## amorphous HfO2 with 6.7 OH per nm², full inhibitor layer of butyltrihydroxysilane (bound by Si(nBu)(OH)3 + OH* → SiC4H11O3* + H2O), 1.19 nm² cell, 4.2 molecules per nm²
rev-vdW-DF2//r2SCAN+rVV10 results
remark: r2SCAN+rVV10 missed its lab check on layers' densities and losses; one patch of a glass that a learned potential made; sensitive to the site; some protons have moved
layer-averaged reaction energy per molecule: -0.89 eV
reaction energy for reinstating the most weakly bound molecule in the layer: -0.39 eV

## a-Al<sub>2</sub>O<sub>3</sub> slab with 7.2 surface OH per nm², full inhibitor layer of hexanethiol (bound by HexSH + OH* → C6H13S* + H2O), grafting density 4.5 molecules/nm², 1.11 nm² simulation cell
HSE06-D3(BJ)//r2SCAN+rVV10 results
remark: r2SCAN+rVV10 missed its lab check on layers' densities and losses; one patch of a glass that a learned potential made; the slab has a lower form
layer-averaged reaction energy per molecule: -0.26 eV
reaction energy for reinstating the most weakly bound molecule in the layer: -0.33 eV

## bare molybdenum(110), full inhibitor layer of butanoic acid (bound by nPrCOOH → C4H7O* + O* + ½ H2), grafting density 3.9 molecules/nm², 1.54 nm² simulation cell
optB88-vdW//r2SCAN+rVV10 results
remark: r2SCAN+rVV10 missed its lab check on layers' densities and losses; the first product reacted further
layer-averaged reaction energy per molecule: -3.41 eV
reaction energy for reinstating the most weakly bound molecule in the layer: -2.69 eV

## clean TiN(100) surface, full inhibitor layer of hexanethiol (bound by HexSH → C6H13S* + ½ H2), grafting density 5.6 molecules/nm², 1.78 nm² simulation cell
rev-vdW-DF2//r2SCAN+rVV10 results
remark: r2SCAN+rVV10 missed its lab check on layers' densities and losses
layer-averaged reaction energy per molecule: -1.49 eV
reaction energy for reinstating the most weakly bound molecule in the layer: -1.43 eV

## (101)-oriented α-cristobalite SiO<sub>2</sub> capped with 4.9 NH<sub>2</sub> per nm² of surface, full inhibitor layer of butanethiol (bound by BuSH + NH2* → C4H9S* + NH3), grafting density 4.9 molecules/nm², 1.63 nm² simulation cell
rev-vdW-DF2//r2SCAN+rVV10 results
remark: r2SCAN+rVV10 missed its lab check on layers' densities and losses; the slab has a lower form; this layer may not form
layer-averaged reaction energy per molecule: -0.22 eV
reaction energy for reinstating the most weakly bound molecule in the layer: -0.29 eV

## bare copper(111), full inhibitor layer of hexafluoroacetylacetone (enol) (bound by Hhfac → C5HO2F6* + ½ H2), grafting density 2.7 molecules/nm², 1.48 nm² simulation cell
RPBE//r2SCAN+rVV10 results
remark: r2SCAN+rVV10 missed its lab check on layers' densities and losses
layer-averaged reaction energy per molecule: 1.25 eV
reaction energy for reinstating the most weakly bound molecule in the layer: 1.78 eV